DFT results

When a surface O atom (bonded to 3 Ti, and to Mo of the adsorbate; 0.1 Å below the adsorbate-free surface's top heavy atom) beside intact adsorbed MoF6 on bare anatase-phase TiO₂ (101) substrate (at a coverage of 0.86/nm²) is calculated with PBEsol ΔSCF on r2SCAN+rVV10 geometries (remark: its lab check passed, but had no case like this; at best metastable, as a reacted form is lower), the core-level O 1s binding energy (from the vacuum level of the adsorbate-free surface, calibrated to one measured line) is 536.50 eV and the core-level O 1s binding-energy shift (relative to the substrate's own line) is 0.83 eV.
We ran RPBE ΔSCF on r2SCAN+rVV10 geometries on an O atom (bonded to O, and to Pt of the surface) of intact adsorbed O2 on bare Pt(111) slab (at a coverage of 0.94/nm²) and found that its core-level O 1s binding energy (from the Fermi level, calibrated to one measured line) is 530.65 eV.
We ran HSE06 ΔSCF on r2SCAN+rVV10 geometries on a surface O atom (bonded to H and 2 La, and to Al of the adsorbate; donating an H bond to O; 0.1 Å above the adsorbate-free surface's top heavy atom) beside the adsorbed product of the step O-H* + AlMe2(OiPr) → O-AlMe(OiPr)* + CH4 on hydroxylated hexagonal La2O3(0001), with 10.0 OH per nm² (coverage 0.83 per nm²) (remark: its lab check passed, but had no case like this; one of several forms of this termination; the surface is metastable, as it has a lower form; the product may have lower forms; a little less sure, as it converged slowly) and found that its core-level O 1s binding energy (from the vacuum level of the adsorbate-free surface, calibrated to one measured line) is 535.14 eV.
When an O atom (bonded to C and Si, and to Cu of the surface; one of 2 alike) of intact adsorbed SiMe(OMe)3 on bare Cu(111) slab (at a coverage of 1.14/nm²) is calculated with PBEsol ΔSCF on r2SCAN+rVV10 geometries (remark: its lab check passed, but had no case like this; the hole is probably overscreened in this small cell), the core-level O 1s binding energy (from the Fermi level, calibrated to one measured line) is 532.91 eV.
When an O atom (bonded to 1 Si at 1.66 Å and 3 Mo at 2.20 to 2.33 Å; 3.7 Å from the defect's centre; 1.7 Å into the amorphous SiO2 from the electrode's outer plane) at interstitial C (0.3 Å outside the electrode's outer plane) in a stack of amorphous SiO₂ capacitor with Mo(110) electrodes and 1.8 excess O atoms per nm² is calculated with LAK ΔSCF on r2SCAN geometries (remark: atoms' shifts narrowly missed their lab check; one small model of the interface; the stack has a lower, rebuilt form; the oxide's binding energies are probably too high), the core-level O 1s binding energy (from the Fermi level, calibrated to one measured line) is 531.72 eV.
When an O atom (in C2H7InNO; bonded to H and In) of the adsorbed product of the step O-In(NMe2)2* + H2O → O-In(NMe2)(OH)* + HNMe2 (earlier: In(NMe2)3 monomer binds at O-H and loses NMe2 as HNMe2) on hydroxylated (0001) surface of wurtzite ZnO with 5.6 bridging OH groups per nm² (at a coverage of 0.92/nm²) is calculated with PBEsol ΔSCF on r2SCAN+rVV10 geometries (remark: its lab check passed, but had no case like this; the slab has an unscreened polarization field; the slab's own field lowers the top's lines by roughly 0.2 eV against the substrate's; the product may have lower forms), the core-level O 1s binding energy (from the vacuum level of the adsorbate-free surface, calibrated to one measured line) is 534.17 eV and the core-level O 1s binding-energy shift (relative to the substrate's own line) is 0.64 eV.
We ran PBEsol ΔSCF on r2SCAN+rVV10 geometries on an O atom (in C5H8O2; bonded to C, and to Si of the surface; accepting an H bond from O) of reacted acetylacetone (enol) (turned into C6H11O2 (with CH3 from the slab, on Si)) on amorphous SiO₂ slab with 2.1 –OSiMe3/nm² and 2.1 OH/nm² on its surface (at a coverage of 0.69/nm²) (remark: its lab check passed, but had no case like this; one small patch, and a learned potential made the glass; the surface is metastable, as it has a lower form; other products may be lower) and found that its core-level O 1s binding energy (from the vacuum level of the adsorbate-free surface, calibrated to one measured line) is 536.71 eV and its core-level O 1s binding-energy shift (relative to the substrate's own line) is -0.84 eV.
We ran PBEsol ΔSCF on r2SCAN+rVV10 geometries on an O atom (bonded to H and C, and to Ga of the surface; donating an H bond to O) of intact adsorbed MeOH on bare β-Ga2O3(010) (coverage 0.73 per nm²) (remark: its lab check passed, but had no case like this; the surface is metastable, as it has a lower form) and found that its core-level O 1s binding energy (from the vacuum level of the adsorbate-free surface, calibrated to one measured line) is 539.02 eV and its core-level O 1s binding-energy shift (relative to the substrate's own line) is 2.60 eV.